First-principles data

With r2SCAN, we obtain for Al3P2As in I-4m2 a theoretical smallest direct gap of 2.219 eV.
Calculations on GeSi2N4 in Pm, No. 6 with PET-OMAD-S (machine-learned potential) yield a volume of 11.1 Å³/atom.
With rigid-ion Morse (force field), we obtain for ZnMgO2 in Cm, No. 8 (remark: without LO-TO splitting) a top optical phonon of 643 cm-1.
Calculations on Mo2Se3Te in Pmm2 (-2.25% biaxial strain in the (010) plane) with PBE+D3(BJ) yield a lattice constant a of 3.258 Å, a lattice constant b of 13.19 Å, a lattice constant c of 5.633 Å, a density of 7.637 g/cm³, a mean distance to the nearest neighbour of 2.547 Å and a shortest distance from Se to its first shell of neighbours of 2.513 Å.
Calculations on rutile TiO2 in P42/mnm with PBE (remark: doubtful: it includes the strain energy of another functional's geometry) yield an energy relative to the Pbcn structure of 4.14 meV/atom.
Calculations on PdNiGe2 in P21/c (+3% biaxial strain in the (001) plane) with SevenNet-0 (machine-learned potential) yield an energy relative to the unstrained cell of 6.847 meV/atom and a mean in-plane stress, positive in tension of 2.492 GPa.
Calculations on MnMgSe2 in I41/amd, No. 141 with PBE yield a density of 4.810 g/cm³, a mean distance to the nearest neighbour of 2.723 Å, a lattice constant a of 7.733 Å, a lattice constant c of 10.96 Å and a mean distance from the Mg site to its 6 nearest neighbours of 2.752 Å.
With PBE, we obtain for Al3InN2P2 in Pm, No. 6 (on the lattice of GaAl3N2P2) a mean distance to the nearest neighbour of 2.040 Å and a mean distance from the In site to its 2 nearest neighbours of 2.158 Å.
Calculations on Pb2InAgLi4 in R-3m, No. 166 with PET-OMat-S (machine-learned potential) yield a volume of 19.7 Å³/atom.
Calculations on Cs2NaI3 in P-3m1 with PBE (remark: doubtful; without LO-TO splitting) yield a top optical phonon of 291 cm-1.
With r2SCAN, we obtain for FeCaPb2O4 in Pmmm, No. 47 a theoretical band gap of 0.00 eV.
With SevenNet-l3i5 (machine-learned potential), we obtain for SnSi3O8 in P3m1, No. 156 an energy of formation of -2.33 eV/atom.
Calculations on Sr2PbZr3O9 in P4/mmm (at 4 GPa) with LAK yield a mean electron mass of 0.83 m_e.
With B3LYP, we obtain for InAl3P4 in P-43m, No. 215 (-0.5% uniaxial strain along [001]) a theoretical band gap of 3.00 eV.
Calculations on InBP2 in R3m, No. 160 with PET-OMAD-S (machine-learned potential) yield a volume of 17.8 Å³/atom.
With PBE, we obtain for CrAl3O6 in R3 (at 1.5 GPa) a lattice constant a of 4.863 Å, a lattice constant c of 13.24 Å, a density of 4.207 g/cm³, a mean distance to the nearest neighbour of 1.885 Å, a shortest distance from Cr to its first shell of neighbours of 1.973 Å and a longest distance from Cr to its first shell of neighbours of 2.020 Å.